Simulation summary

- α-cristobalite SiO2(101) surface with a single-silanol density of 4.9 nm⁻², reaction O-SiMe3* + NH3 → O-H* + SiMe3(NH2) (inhibitor's displacement; following O-H* + SiMe3(NMe2) → O-SiMe3* + HNMe2; the grafted Si is bonded to one O of the surface), surface cell area 1.63 nm²: r2SCAN+rVV10 (remark: not checked against measurements; a higher saddle may lie on the way) activation energy from the adsorbed state 1.71 eV, ΔE‡ measured from the infinitely separated reactants 0.99 eV, backward barrier from the adsorbed products 0.81 eV, energetic span of the reaction path, desorption included (largest rise from any state to a later one) 1.77 eV
- clean Si(001)-2×1, calculated in a cell of four dimers, reaction SiH4(g) → SiH3* + H* (dissociative adsorption) at the two atoms of one dimer (bare Si and bare Si), 1.18 nm² cell: rev-vdW-DF2//r2SCAN+rVV10 (remark: r2SCAN+rVV10 missed its lab check on barriers) activation energy from the adsorbed state 0.29 eV, ΔE‡ measured from the infinitely separated reactants -0.07 eV, reverse activation energy 1.93 eV